DFT results

r²SCAN run on tetragonal PrMn4Al8 (I4/mmm), (101) facet, a half layer of Al termination above PrMn2Al2 finished: work function Φ = 3.79 eV
r²SCAN run on B2 GdCd, (100) facet, Gd termination above Cd finished: work function Φ = 3.29 eV
r²SCAN run on rhombohedral Hf3NbC4 (R-3m), (01-18) facet, Hf3NbC4 termination above Hf3NbC4 finished: work function Φ = 3.72 eV
r²SCAN run on orthorhombic Ti5Si4 (Pnma), (100) facet, Si termination above Ti3Si2 finished: work function Φ = 3.86 eV
r²SCAN run on Ca3Ir4Ge4 (I-43m), (110) surface, ending in Ir over Ge finished: work function Φ = 3.98 eV
r²SCAN run on tetragonal Ti2CrPt (P4/mmm), (001) facet, a half layer of Pt termination above Ti finished: work function Φ = 4.17 eV
r²SCAN run on La3Rh4Sn13 (Pm-3n), (111) surface, ending in 3 Sn over La3Rh4 finished: work function Φ = 3.82 eV
r²SCAN run on orthorhombic YSn2 (Cmcm), (010) facet, Y termination above Sn finished: work function Φ = 2.76 eV
r²SCAN run on Zr5C4O (R-3m), (10-110) surface, ending in Zr5C4O over Zr5C4O finished: work function Φ = 3.01 eV
r²SCAN run on trigonal La3Ga5TaO14 (P321), (10-11) facet, a half layer of O termination above La finished: work function Φ = 3.89 eV
r²SCAN run on cubic V3Sn (Pm-3n), (110) facet, a half layer of V termination above 2 Sn finished: work function Φ = 4.26 eV
r²SCAN run on Ta2CN (P4/mmm), (100) surface, ending in half a plane of TaC over TaN finished: work function Φ = 3.89 eV
r²SCAN run on YSc5In6 (Immm), (011) surface, ending in Sc over In, Sc, In, Sc, In, Sc and In finished: work function Φ = 3.32 eV
r²SCAN run on cubic Cu3AsS4 (P-43m), (111) facet, Cu3As termination above 4 S finished: work function Φ = 4.30 eV
r²SCAN run on hexagonal Zr6PdBi2 (P-62m), (11-20) facet, 2 Zr termination above PdBi2 finished: work function Φ = 3.27 eV
r²SCAN run on 3R-CaGe2 (R-3m), (0001) surface, ending in Ge over Ge finished: work function Φ = 4.93 eV
r²SCAN run on tetragonal PrIrIn5 (P4/mmm), (001) facet, 2 In termination above Ir finished: work function Φ = 4.08 eV
r²SCAN run on orthorhombic TaPt3 (Pmmn), (010) facet, a half layer of TaPt termination above 2 Pt finished: work function Φ = 4.64 eV
r²SCAN+rVV10 run on orthorhombic SiTe3 (Pnma), (100) facet, 2 Te termination above Te finished: work function Φ = 5.01 eV
r²SCAN run on hexagonal LiRh (P-6m2), (10-10) facet, Rh termination above Li finished: work function Φ = 4.39 eV
r²SCAN run on tetragonal NiPt3 (I4/mmm), (101) facet, a half layer of Ni termination above Pt finished: work function Φ = 4.91 eV
r²SCAN run on Ti2Cu3 (P4/nmm), (101) surface, ending in half a plane of Cu over TiCu finished: work function Φ = 3.76 eV
r²SCAN run on hexagonal NiGe (P63/mmc), (0001) facet, a half layer of Ni termination above Ge finished: work function Φ = 4.33 eV
r²SCAN run on hexagonal Sc3IrGa5 (P-62m), (0001) facet, Sc3Ir termination above 5 Ga finished: work function Φ = 4.04 eV